Calculated properties

DFT (PBEsol) gives the tetragonal Au2 Nb1 Zn3 (101) surface in P4/mmm, no. 123 (5.5 Å thick film) a specific surface energy of 1.43 J/m^2. r2SCAN meta-GGA gives the (010) surface of CrRu5 in Cm (6.7 Å film) (remark: doubtful: the cells may be in different spin or electronic states, so their differences needn't come from the stated change) a specific surface energy of 3.16 J/m^2. PET-MAD-S 1.6 (machine-learned potential) predicts that the tetragonal Bi2 Ga1 In1 (110) surface in I-42d, no. 122 (4.6 Å thick film) has a specific surface energy of 0.33 J/m^2. HSE06 hybrid DFT gives the trigonal In2 Mg1 Rh3 (11-20) surface in P-3m1, no. 164 (8.9 Å thick film) (remark: doubtful: it includes the strain energy of another functional's geometry) a specific surface energy of 1.64 J/m^2. N12 gives the monoclinic Be1 Li1 N1 (001) surface in P2_1/c, no. 14 (4.7 Å thick film) a specific surface energy of 2.50 J/m^2. r2SCAN+SOC gives the tetragonal Au2 Nb2 V1 (001) surface in I4/mmm, no. 139 (22.8 Å thick film) a specific surface energy of 1.59 J/m^2. HISS predicts that the tetragonal Mn1 Nb2 Ta2 (101) surface in I4/mmm, no. 139 (12.4 Å thick film) (remark: doubtful: it includes the strain energy of another functional's geometry) has a specific surface energy of 3.27 J/m^2. r2SCAN+D4 predicts that the monoclinic Ag1 In1 Mg2 S4 (010) surface in Cm, no. 8 (10.1 Å thick film) has a specific surface energy of 0.62 J/m^2.